Computed values

monoclinic Ga2O3, gallium-site iron (Fe_Ga), octahedral Ga site, charge +2, 3 unpaired electrons, no free-carrier scattering, 1e20 defects/cm³ by HSE06 (partly with r2SCAN force constants) + T-matrix and Boltzmann transport (remark: the same calculation in r2SCAN missed its lab check on dopants that give free carriers; leaves out scattering by the defect's spin or reorientation; the change in the bonds probably reaches beyond the atoms calculated; the longest shear waves are probably too slow) => average defect scattering rate of 1 THz phonons from mass contrast alone 0.0031 ns⁻¹
MgO (Fm-3m), oxygen-site sulfur (S_O), neutral charge state, defect density 1×10²⁰ cm⁻³ by r2SCAN + T-matrix and Boltzmann transport (remark: this method missed its lab check) => average defect scattering rate of 2 THz phonons from mass contrast alone 0.038 ns⁻¹, average defect scattering rate of 3 THz phonons from mass contrast alone 0.20 ns⁻¹, average defect scattering rate of 4 THz phonons from mass contrast alone 0.69 ns⁻¹, average defect scattering rate of 6 THz phonons from mass contrast alone 4.4 ns⁻¹, average defect scattering rate of 8 THz phonons from mass contrast alone 11 ns⁻¹, average defect scattering rate of 12 THz phonons from mass contrast alone 19 ns⁻¹
zinc-blende AlP (F-43m), aluminum-site antimony (Sb_Al), neutral charge state, defect density 1×10²⁰ cm⁻³ by HSE06 (partly with r2SCAN force constants) + T-matrix and Boltzmann transport (remark: the same calculation in r2SCAN missed its lab check; from a small supercell, whose images affect the defect strongly; rough, as an atom is too loosely held to be harmonic; the force constants are rough) => average defect scattering rate of 1 THz phonons from mass contrast alone 0.52 ns⁻¹, average defect scattering rate of 1.5 THz phonons from mass contrast alone 4.2 ns⁻¹, average defect scattering rate of 2 THz phonons from mass contrast alone 30 ns⁻¹, average defect scattering rate of 3 THz phonons from mass contrast alone 200 ns⁻¹, average defect scattering rate of 4 THz phonons from mass contrast alone 70 ns⁻¹, average defect scattering rate of 6 THz phonons from mass contrast alone 56 ns⁻¹
diamond cubic Si, substitutional gold impurity (Au_Si), q = +1, n_def = 1 × 10²⁰ cm⁻³, no scattering by free carriers by PBEsol (partly with r2SCAN force constants) + T-matrix and Boltzmann transport (remark: the same calculation in r2SCAN missed its lab check on dopants that give free carriers; rough, as its electronic state depends on the k-points; the force constants are rough; sensitive to a small gap between the defect's levels) => average defect scattering rate of 1 THz phonons from mass contrast alone 1.7 ns⁻¹, average defect scattering rate of 1.5 THz phonons from mass contrast alone 19 ns⁻¹, average defect scattering rate of 2 THz phonons from mass contrast alone 370 ns⁻¹, average defect scattering rate of 3 THz phonons from mass contrast alone 75 ns⁻¹, average defect scattering rate of 4 THz phonons from mass contrast alone 50 ns⁻¹, average defect scattering rate of 6 THz phonons from mass contrast alone 60 ns⁻¹
wurtzite AlN, aluminum-site yttrium (Y_Al), neutral charge state, defect density 1×10²⁰ cm⁻³ by PBEsol (partly with r2SCAN force constants) + T-matrix and Boltzmann transport (remark: the same calculation in r2SCAN missed its lab check) => average defect scattering rate of 2 THz phonons from mass contrast alone 0.90 ns⁻¹, average defect scattering rate of 3 THz phonons from mass contrast alone 6.9 ns⁻¹, average defect scattering rate of 4 THz phonons from mass contrast alone 46 ns⁻¹, average defect scattering rate of 6 THz phonons from mass contrast alone 150 ns⁻¹, average defect scattering rate of 8 THz phonons from mass contrast alone 63 ns⁻¹, average defect scattering rate of 12 THz phonons from mass contrast alone 57 ns⁻¹
ZnInGaO4 (R3m), Cr on Ga's site, ordered model, charge +1, 2 unpaired electrons, no free-carrier scattering, 1e20 defects/cm³ by PBEsol (partly with r2SCAN force constants) + T-matrix and Boltzmann transport (remark: the same calculation in r2SCAN missed its lab check on dopants that give free carriers; leaves out scattering by the defect's spin or reorientation; the real, disordered material conducts heat much less well) => average defect scattering rate of 0.5 THz phonons from mass contrast alone 0.00040 ns⁻¹, average defect scattering rate of 1 THz phonons from mass contrast alone 0.0061 ns⁻¹, average defect scattering rate of 1.5 THz phonons from mass contrast alone 0.032 ns⁻¹, average defect scattering rate of 2 THz phonons from mass contrast alone 0.094 ns⁻¹, average defect scattering rate of 3 THz phonons from mass contrast alone 0.22 ns⁻¹, average defect scattering rate of 4 THz phonons from mass contrast alone 1.3 ns⁻¹
diamond-cubic Ge (Fd-3m), Bi on Ge's site, charge +1, no free-carrier scattering, 1e20 defects/cm³ by r2SCAN + T-matrix and Boltzmann transport (remark: this method missed its lab check on dopants that give free carriers) => average defect scattering rate of 0.5 THz phonons from mass contrast alone 0.042 ns⁻¹, average defect scattering rate of 1 THz phonons from mass contrast alone 1.0 ns⁻¹, average defect scattering rate of 1.5 THz phonons from mass contrast alone 16 ns⁻¹, average defect scattering rate of 2 THz phonons from mass contrast alone 71 ns⁻¹, average defect scattering rate of 3 THz phonons from mass contrast alone 25 ns⁻¹, average defect scattering rate of 4 THz phonons from mass contrast alone 11 ns⁻¹
ZB GaAs, gallium-site potassium (K_Ga), 1×10²⁰ cm⁻³ defects in the -2 charge state, K displaced from the lattice site on relaxation, without phonon–carrier scattering by PBEsol (partly with r2SCAN force constants) + T-matrix and Boltzmann transport (remark: the same calculation in r2SCAN missed its lab check on dopants that give free carriers; from a small supercell, whose images affect the defect strongly; rough, as an atom is too loosely held to be harmonic) => average defect scattering rate of 0.5 THz phonons from mass contrast alone 0.0026 ns⁻¹, average defect scattering rate of 1 THz phonons from mass contrast alone 0.050 ns⁻¹, average defect scattering rate of 1.5 THz phonons from mass contrast alone 0.41 ns⁻¹, average defect scattering rate of 2 THz phonons from mass contrast alone 2.9 ns⁻¹, average defect scattering rate of 3 THz phonons from mass contrast alone 14 ns⁻¹, average defect scattering rate of 4 THz phonons from mass contrast alone 1.9 ns⁻¹
c-BN, boron-site phosphorus (P_B), 1 × 10²⁰ cm⁻³ defects in the +1 charge state, 1 unpaired electron each, excluding scattering by free carriers by HSE06 (partly with r2SCAN force constants) + T-matrix and Boltzmann transport (remark: the same calculation in r2SCAN missed its lab check on dopants that give free carriers; leaves out scattering by the defect's spin or reorientation) => average defect scattering rate of 3 THz phonons from mass contrast alone 0.059 ns⁻¹, average defect scattering rate of 4 THz phonons from mass contrast alone 0.20 ns⁻¹, average defect scattering rate of 6 THz phonons from mass contrast alone 1.3 ns⁻¹, average defect scattering rate of 8 THz phonons from mass contrast alone 6.3 ns⁻¹, average defect scattering rate of 12 THz phonons from mass contrast alone 100 ns⁻¹, average defect scattering rate of 16 THz phonons from mass contrast alone 85 ns⁻¹
zinc-blende AlAs (F-43m), aluminum-site hafnium (Hf_Al), q = +1, n_def = 1 × 10²⁰ cm⁻³, no scattering by free carriers by HSE06 (partly with r2SCAN force constants) + T-matrix and Boltzmann transport (remark: the same calculation in r2SCAN missed its lab check on dopants that give free carriers) => average defect scattering rate of 0.5 THz phonons from mass contrast alone 0.071 ns⁻¹, average defect scattering rate of 1 THz phonons from mass contrast alone 1.8 ns⁻¹, average defect scattering rate of 1.5 THz phonons from mass contrast alone 26 ns⁻¹, average defect scattering rate of 2 THz phonons from mass contrast alone 190 ns⁻¹, average defect scattering rate of 3 THz phonons from mass contrast alone 45 ns⁻¹, average defect scattering rate of 4 THz phonons from mass contrast alone 41 ns⁻¹
zinc-blende GeSi (F-43m), Pb on Si's site, ordered model, neutral, 1e20 defects/cm³ by PBEsol (partly with r2SCAN force constants) + T-matrix and Boltzmann transport (remark: the same calculation in r2SCAN missed its lab check; the real, disordered material conducts heat much less well) => average defect scattering rate of 0.5 THz phonons from mass contrast alone 0.081 ns⁻¹, average defect scattering rate of 1 THz phonons from mass contrast alone 2.0 ns⁻¹, average defect scattering rate of 1.5 THz phonons from mass contrast alone 34 ns⁻¹, average defect scattering rate of 2 THz phonons from mass contrast alone 190 ns⁻¹, average defect scattering rate of 3 THz phonons from mass contrast alone 33 ns⁻¹, average defect scattering rate of 4 THz phonons from mass contrast alone 36 ns⁻¹
diamond (C), substitutional molybdenum impurity (Mo_C), neutral defect with 2 unpaired electrons, concentration 1 × 10²⁰ cm⁻³ by HSE06 (partly with r2SCAN force constants) + T-matrix and Boltzmann transport (remark: the same calculation in r2SCAN missed its lab check; leaves out scattering by the defect's spin or reorientation; from a small supercell, whose images affect the defect strongly) => average defect scattering rate of 4 THz phonons from mass contrast alone 3.1 ns⁻¹, average defect scattering rate of 6 THz phonons from mass contrast alone 35 ns⁻¹, average defect scattering rate of 8 THz phonons from mass contrast alone 540 ns⁻¹, average defect scattering rate of 12 THz phonons from mass contrast alone 150 ns⁻¹, average defect scattering rate of 16 THz phonons from mass contrast alone 67 ns⁻¹, average defect scattering rate of 24 THz phonons from mass contrast alone 75 ns⁻¹